First-principles data

[HSE] triclinic Hf4NbWSe6Te6 (P1, #1) (remark: doubtful: it includes the strain energy of another functional's geometry): heat of formation = -0.9 eV atom⁻¹
[r²SCAN+D3(BJ)-ATM] trigonal Hf2C (P-3m1, #164): heat of formation = -0.8 eV atom⁻¹
[GGA-PBEsol] cubic MoCu12 (Im-3, #204): heat of formation = 0.3 eV atom⁻¹
[GGA-PBEsol] cubic TiRhPdGa (F-43m, #216): heat of formation = -0.7 eV atom⁻¹
[PET-OMat-S (machine-learned potential)] tetragonal NiPt3 (P4/mmm, #123) (remark: not the ground state): heat of formation = -0.1 eV atom⁻¹
[HSE] orthorhombic VRuCoPt (Pmmm, #47): heat of formation = -0.2 eV atom⁻¹
[MACE-MPA-0 (machine-learned potential)] tetragonal LiGa3As2Se2 (P-4m2, #115): heat of formation = -0.6 eV atom⁻¹
[GGA-PBEsol] tetragonal Li8Ge (I4/mmm, #139): heat of formation = -0.1 eV atom⁻¹
[SevenNet-0 (machine-learned potential)] tetragonal NdSH (P4/nmm, #129): heat of formation = -1.5 eV atom⁻¹
[r²SCAN] Ti3Ag3Au (Cmcm), Cmcm order with 44% unlike pairs (remark: doubtful: it includes the strain energy of another functional's geometry): heat of formation = -0.1 eV atom⁻¹
[WC] orthorhombic Mg2Cd2ZnS5 (Imm2, #44) (remark: doubtful: it includes the strain energy of another functional's geometry): heat of formation = -1.1 eV atom⁻¹
[OFR2] MnFeSi2 (P4/mmm): heat of formation = -0.4 eV atom⁻¹